At the r2SCAN+rVV10 level, the reaction O-H* + SiMe3(OMe) → O-SiMe3* + MeOH (first ligand exchange) on OH-terminated α-cristobalite SiO₂(101), 4.9 single SiOH/nm² (in-plane supercell area 1.63 nm²) shows a ZPE shift of the forward reaction barrier, from the adsorbed state of -0.03 eV, a zero-point correction to E_TS, with the separated reactants as the zero of energy of -0.02 eV, a ZPE shift of the initial-state adsorption energy (before reaction) of 0.01 eV and a difference in zero-point energy between the separated products and the separated reactants (products minus reactants) of 0.01 eV.
At the RPBE//r2SCAN+rVV10 level, the reaction HCl(g) → Cl(surface) + 1/2 H2(g) on aluminum (100) surface, bare before adsorption, with 0.8 × 10¹⁴ Cl atoms/cm² adsorbed (1.27 nm² slab cell) (remark: r2SCAN+rVV10 missed its lab check) shows a mean differential reaction energy over the range from zero to this coverage of -0.85 eV.
At the HSE06 on r2SCAN+rVV10 geometries level, AlN (wurtzite), Ca content 16.7% and V content 8.33% of cation sites (zero external stress, single Al₃₆Ca₈V₄N₄₈ SQS cell, lowest-lying free (unconstrained) switching path found, 48-f.u. cell) shows a computed VBM–CBM gap (at the transition state) of 1.7 eV.
According to ωB97M-V//ωB97X-D3(BJ), the gas-phase silylation GeH4 + SiH4 → GeH3SiH3 + H2 (remark: not checked against measurements) has a ΔH_rxn at 298 K of 2.4 kJ mol⁻¹, a molar Gibbs energy change on reaction at 100 °C and a pressure of 1 bar of 2.3 kJ mol⁻¹, a molar Gibbs energy change on reaction at 200 °C and a pressure of 1 bar of 1.7 kJ mol⁻¹, a molar Gibbs energy change on reaction at 300 °C and a pressure of 1 bar of 0.6 kJ mol⁻¹ and a molar Gibbs energy change on reaction at 400 °C and a pressure of 1 bar of -0.7 kJ mol⁻¹.
According to rev-vdW-DF2//r2SCAN+rVV10, the ligand transfer F* + Hhfac → hfac* + HF, which hands hfac to the added Hf atom (originally bonded to 6 F) on HfF4(100) with one added HfF4 unit (1.52 nm² cell) (remark: not checked against measurements; the product has a lower form) has an overall reaction energy, separated reactants to separated products of 0.03 eV and an E_des(product) of 0.40 eV.
According to rev-vdW-DF2, TaCp adsorbed on Si-terminated TaSi2(10-12) (remark: this method missed its lab check) has a ΔE_f (vs. Ta(s), CH₄(g), H₂(g)) of 3.59 eV.
According to r2SCAN+rVV10, N-substituted t-phase ZrO₂ (space group P42/nmc), 3.12% of anion sites N, 1.56% of O sites vacant for charge compensation (lattice-matched to the (001) plane of the polar phase at +2% biaxial strain, in its own lowest-energy orientation, Zr₃₂O₆₁N₂ supercell) (remark: the tetragonal cell is distorted, and is tetragonal only on average) has a mass density ρ of 5.769 g cm⁻³ and an effective polar phonon frequency of 352 cm^-1.
According to r2SCAN, the hydrogen interstitial (Hᵢ) in zircon-type HfSiO₄ (net spin moment: 0 μB for charge +1, 1 μB for charge 0) (remark: one charge is never the lowest (negative U); one vibration describes it poorly; such values missed their lab check) has a dimensionless Huang–Rhys coupling constant S for the defect relaxing in charge state +1 from its charge 0 geometry of 46, an effective phonon energy ħΩ in charge state +1, along the +1/0 configuration coordinate of 94 meV and an effective phonon energy ħΩ in charge state 0, along the +1/0 configuration coordinate of 43 meV.